DFT results

Ba2SeF2 (I4/mmm) by PET-MAD-S 1.6+D3(BJ) (machine-learned potential) => V/N 24.1 Å3/atom
Ta3Mo3Pt2 (R32, rhombohedral) by PET-MAD-S 1.6 (machine-learned potential) => V/N 16.3 Å3/atom
ZnSiPSb (I212121) by r2SCAN meta-GGA => V/N 22.9 Å3/atom
FrRb2TaO4 (I-42m, tetragonal) by PET-MAD-S 1.6 (machine-learned potential) => V/N 24.0 Å3/atom
Mg4RhNi (I422, tetragonal) by r2SCAN meta-GGA => V/N 17.6 Å3/atom
La2SbSe (C2/m, monoclinic) by HSE06 hybrid DFT => V/N 31.6 Å3/atom
Hf3Zr2S6Se4 (P3m1, trigonal), at 2 gigapascals by rVV10 => V/N 22.9 Å3/atom
Ir4BiSb3P4 (P1, triclinic) by DFT (PBEsol) => V/N 18.7 Å3/atom
NbNi2 (Cmcm, orthorhombic) by r2SCAN+rVV10 => V/N 12.9 Å3/atom
TaV2SiC4 (P3m1) by optB88-vdW => V/N 11.9 Å3/atom
TiMo2NbC2 (Pm, monoclinic) by HSE06 hybrid DFT => V/N 12.7 Å3/atom
Mo6RhNi (Pm-3, cubic) by r2SCAN meta-GGA => V/N 14.8 Å3/atom